First-principles data

- Zr2PtNiSn2 (R3m): GW (G0W0@PBE) calculated band gap 1.0 eV
- Cd₂SSe (P3m1, no. 156), at a pressure of 1.5 GPa: DFT-r2SCAN mean atomic volume 26 Å³ per atom
- KMgLaMoO₆ (F4̄3m, no. 216): DFT (LDA) (remark: doubtful: it includes the strain energy of another functional's geometry) formation enthalpy -2.8 eV/atom
- NiAl₅ (C2/m, no. 12), (001) biaxial strain, ε = +4.5%: DFT (LDA) DOS near E_F (about ±0.2 eV) 0.423 states/eV per atom
- HfSnO₄ (P2₁2₁2, no. 18): DFT-r2SCAN theoretical density 8.321 g/cm3, mean nearest-neighbor separation 2.030 angstrom, cell length a 4.845 angstrom, b lattice parameter 5.199 angstrom, lattice parameter c 5.724 angstrom, average Sn-site bond length (7 nearest neighbors) 2.251 angstrom
- Nb2Pt3Co3 (P-4m2): DFT-PBEsol mean atomic volume 14 Å³ per atom
- Sn₃SiO₈ (Cmmm, no. 65), (100) biaxial strain, ε = +1%: MACE-MPA-0 (machine-learned potential) mean atomic volume 11 Å³ per atom
- Hg₄ZnTe₅ (I4̄m2, no. 119): DFT-PBE formation enthalpy -0.2 eV/atom
- chalcopyrite silver gallium telluride: PBE+D3 Hill-averaged shear modulus G_H 15.91 GPa, modulus of elasticity (Hill average) 42.83 GPa, stiffness matrix element C11 61.55 GPa, stiffness matrix element C12 39.03 GPa, stiffness matrix element C13 39.99 GPa
- VSTe (P-3m1), on the lattice of MoSTe: PBE+D3(BJ) DOS near E_F (about ±0.2 eV) 0.501 states/eV per atom, spin polarisation of the electronic states near the Fermi level -27.11 %, highest spin moment of any atom 0.699 μ_B
- HfSnSe₃Te (Cm, no. 8): SCAN DOS near E_F (about ±0.2 eV) 0.235 states/eV per atom
- Ca₂TiSnO₆ (P4/mmm, no. 123), at a pressure of 9 GPa: DFT-r2SCAN mean atomic volume 12 Å³ per atom
- MoGa (P2₁3, no. 198), in the MoSi lattice: WC DOS near E_F (about ±0.2 eV) 0.652 states/eV per atom
- rutile TiO2 (P42/mnm): revTPSS calculated band gap 2.0 eV [observed: band gap 3.02 eV (rutile)]
- SnSiO₄ (Cmmm, no. 65), (001) biaxial strain, ε = +2%: CHGNet 0.3.0 (machine-learned potential) strain-induced change in total energy 8.341 meV per atom, mean in-plane stress (negative in compression) 6.085 GPa
- Nb₄AsP₃ (C2, no. 5), (010) biaxial strain, ε = +1%: DFT-PBEsol mean atomic volume 16 Å³ per atom